When CrRh2 in I4/mmm is calculated with r²SCAN+rVV10 (remark: doubtful: it includes the strain energy of another functional's geometry), the energy of formation is 0.01 eV/atom.
We ran HSE06 on orthorhombic LiCu3AgZn4 in Imm2 and found that its energy of formation is -0.09 eV/atom.